crystal & system & method & remark & result \\
\hline
clean (100)-oriented TiN surface & MoCl5 adsorbed on a full inhibitor layer of 2,2,6,6-tetramethyl-3,5-heptanedione (enol) (bound by Hthd → C11H19O2* + ½ H2; 1.7 per nm²), 1.78 nm² slab cell, gas phase at 10 Pa & transition-state theory on rev-vdW-DF2//r2SCAN+rVV10 & not checked against measurements; with estimated vibrations & base-10 logarithm of the equilibrium fractional coverage of the intact adsorbate at 400 °C, without reactions 0.0 \\
amorphous MoO$_{3}$, OH coverage 4.1 nm⁻² (native MoOx model) & reaction [C2H3O2]* + MoCl5 → Cl* + [C2H3O2]MoCl4* at a full inhibitor layer of acetic acid (bound by AcOH + OH* → C2H3O2* + H2O; 4.1 per nm²), less one molecule per cell,, slab cell with a surface area of 1.46 nm² & rev-vdW-DF2//r2SCAN+rVV10 & not checked against measurements; a structure isn't fully relaxed; an unconfirmed saddle; one patch of a glass that a learned potential made; the reference layer relaxed to a lower form & energy of the transition state with respect to the separated reactants 0.41 eV \\
a-SiO$_{2}$ (4.1 OH/nm²) & reaction O-[C5H10F3Si]* + MoCl5 → O-MoCl4* + [C5H10F3Si]Cl at a full inhibitor layer of (dimethylamino)dimethyl(3,3,3-trifluoropropyl)silane (bound by SiMe2(C2H4CF3)(NMe2) + H* → SiC5H10F3* + C2H7N; 2.1 per nm²), 1.45 nm² slab cell, gas phase at 10 Pa & transition-state theory on r2SCAN+rVV10 & not checked against measurements; one patch of a glass that a learned potential made; the slab has a lower form; with estimated vibrations & log10 of the forward prefactor in s⁻¹ at 400 °C, with the adsorbed state as the initial state 12.2; log10(k/s⁻¹) from the adsorbed state at 400 °C -4.4 \\
rutile SnO$_{2}$(110), hydroxylated (terminal OH: 4.7 nm⁻², bridging OH: 4.7 nm⁻²) & tetrakis(dimethylamido)hafnium adsorbed, slab cell with a surface area of 1.29 nm² & r2SCAN+rVV10 & a lower, reacted state exists; an electron probably moves on adsorption; sensitive to the slab's thickness & shortest hafnium–oxygen distance, from the molecule to the surface 2.24 Å; shortest nitrogen–hydrogen distance, from the molecule to the surface 2.00 Å; maximum fractional increase in the molecule's Hf-N bond length upon adsorption 6 %; net Bader charge of the adsorbed molecule 0.65 e \\
pristine W-terminated WC(0001) surface & reaction MoCl5 → MoCl4* + Cl* at a full inhibitor layer of (dimethylamino)trimethylsilane (bound by SiMe3(NMe2) → SiC4H12N* + CH3*; 1.1 per nm²), slab cell with a surface area of 0.88 nm² & rev-vdW-DF2//r2SCAN+rVV10 & not checked against measurements; other bonds change too & final-state energy with products adsorbed, relative to reactants at infinite separation -4.60 eV \\
clean Mo(110) & reaction [C8H17S]* + MoO2Cl2 → Cl* + [C8H17S]MoO2Cl at a full inhibitor layer of 1-octanethiol (bound by OctSH → C8H17S* + ½ H2; 5.9 per nm²), less one molecule per cell,, 1.54 nm² slab cell, gas phase at 10 Pa & transition-state theory on rev-vdW-DF2//r2SCAN+rVV10 & not checked against measurements; from a constrained structure, not a true saddle; the reference layer relaxed to a lower form; the top may be a constrained point on the way into the layer; with estimated vibrations & log10(r$_{net}$ / s⁻¹) per site at 250 °C, competing reactions neglected -11.7; log10(r$_{net}$ / s⁻¹) per site at 400 °C, competing reactions neglected -7.8; log10(r$_{net}$ / s⁻¹) per site at 550 °C, competing reactions neglected -5.3 \\
bare Pt(111) & tetrakis(dimethylamido)hafnium adsorbed on a full inhibitor layer of butylphosphonic acid (bound by BuPO3H2 → PC4H10O3* + ½ H2; 4.8 per nm²), less one molecule per cell,, 1.67 nm² cell, gas at 10 Pa & transition-state theory on optB88-vdW//r2SCAN+rVV10 & not checked against measurements; the reference layer relaxed to a lower form; with estimated vibrations & base-10 logarithm of the equilibrium fractional coverage of the intact adsorbate at 250 °C, without reactions -4.0 \\
clean W(110) & reaction Hf(MeCp)2Me2 → C14H19Hf* + H* (by C-H scission; Hf(MeCp)2Me2 = dimethylbis(methylcyclopentadienyl)hafnium) at a full inhibitor layer of aniline (bound by aniline → C6H6N* + ½ H2; 2.7 per nm²), 1.48 nm² slab cell, gas phase at 10 Pa & transition-state theory on optB88-vdW//r2SCAN+rVV10 & not checked against measurements; with estimated vibrations & E$_{a}$(from adsorbed state, 250 °C) in the Arrhenius rate law 1.16 eV; log10(k/s⁻¹) from the adsorbed state at 250 °C 0.2; log10 of the reverse rate constant in s⁻¹ at 250 °C 6.1; base-10 logarithm of the reactive sticking coefficient, 250 °C -9.3 \\
a-HfO$_{2}$ (6.7 OH/nm²) & reaction O-H* + HfCl4 → O-HfCl3* + HCl at a full inhibitor layer of butanoic acid (bound by nPrCOOH + OH* → C4H7O2* + H2O; 5.0 per nm²), slab cell with a surface area of 1.19 nm² & HSE06-D3(BJ)//r2SCAN+rVV10 & not checked against measurements; a lower path may exist; from a constrained structure, not a true saddle; one patch of a glass that a learned potential made & energy of the transition state with respect to the separated reactants 2.74 eV; activation barrier relative to the adsorbed state 3.29 eV; change in transition-state energy on inhibition, inhibited minus uninhibited, most favourable site on each surface 4.50 eV \\
H/Si(110) (1 H on each first-layer Si) & reaction Si-H* + MoOCl4 → Si-MoOCl3* + HCl, 1.25 nm² slab cell, gas phase at 10 Pa & transition-state theory on HSE06-D3(BJ)//r2SCAN+rVV10 & not checked against measurements; its electronic state is in doubt & Arrhenius activation energy for desorption of the gaseous product at 250 °C 0.18 eV; log10 of the first-order rate constant for desorption of the gaseous product in s⁻¹ at 250 °C 12.4 \\
clean Ru(0001) & reaction Ru(acac)3 → C15H20O6Ru* + H* (by C-H scission; Ru(acac)3 = tris(acetylacetonato)ruthenium), slab cell with a surface area of 1.57 nm² & optB88-vdW//r2SCAN+rVV10 & r2SCAN+rVV10 missed its lab check on barriers; crowded by its periodic images; the adsorbed molecule has a nearly broken bond & activation barrier relative to the adsorbed state 1.20 eV \\
wurtzite CoO(0001) with 5.7 bridging OH per nm² (a model of cobalt's native oxide) & tetrakis(dimethylamido)hafnium adsorbed on a full inhibitor layer of ethanol (bound by EtOH + OH* → C2H5O* + H2O; 5.7 per nm²), 1.40 nm² cell & transition-state theory on HSE06-D3(BJ)//r2SCAN+rVV10 & not checked against measurements; with estimated vibrations & decadic logarithm of the molecular desorption rate constant in s⁻¹ at 150 °C 12.3 \\